HSE gives rhombohedral Ca₂Rh₃Ni in #166 a DOS near EF (about ±0.4 eV) of 0.545 states/eV per atom. HSE gives monoclinic ordered Ge₀.₇₅Si₀.₂₅C in #6 a DOS near EF (about ±0.4 eV) of 0.183 states/eV per atom. N12 predicts that Ca4Pt3 in R-3m has a DOS near EF (about ±0.4 eV) of 0.347 states/eV per atom. GGA-PBEsol gives a neutral Ir-on-Nb antisite (site 1 of 2) in Nb2Mo4IrAl in Pm (32-atom cell) a DOS near EF (about ±0.4 eV) of 0.892 states/eV per atom. GGA-PBEsol predicts that triclinic Ti₅V₃O₁₆ in #1 has a DOS near EF (about ±0.4 eV) of 0.283 states/eV per atom, a spin polarisation in the vicinity of the Fermi level of 77.54 %, a largest single-site spin moment (m_max) of 0.914 μ_B and a formation energy referenced to the Pbca phases of TiO₂ and VO₂ of 17.09 meV/atom. GGA-PBEsol predicts that V_{C} (q = 0) in rhombohedral Y₂SnC in #166 (supercell of 28 atoms) has a DOS near EF (about ±0.4 eV) of 0.427 states/eV per atom. HISS gives Hᵢ (q = 0) in trigonal YSc₂S₃ in #164 (supercell of 24 atoms) a DOS near EF (about ±0.4 eV) of 0.383 states/eV per atom. optB86b-vdW predicts that Sc5ZrP6 in C2/m (remark: doubtful) has a DOS near EF (about ±0.4 eV) of 0.220 states/eV per atom. AM05 predicts that Ge_{As} in tetragonal Pd₇CuAs₂ in #139 (sublattice concentration 1/6) has a DOS near EF (about ±0.4 eV) of 0.476 states/eV per atom. HSE03 gives Cd_{Nb} in trigonal NbS in #164 (sublattice concentration 1/18) a DOS near EF (about ±0.4 eV) of 0.480 states/eV per atom. HSE12s predicts that S_{N} in hexagonal Ti₅Ge₃N in #193 (sublattice concentration 1/4) (remark: doubtful: the average over energy may be far from the value at the Fermi level itself, and can even change the other way) has a DOS near EF (about ±0.4 eV) of 0.415 states/eV per atom. r²SCAN predicts that F_{N} (site 1 of 3) in monoclinic Zr₆N₅ in #12 (sublattice concentration 1/15) has a DOS near EF (about ±0.4 eV) of 0.360 states/eV per atom.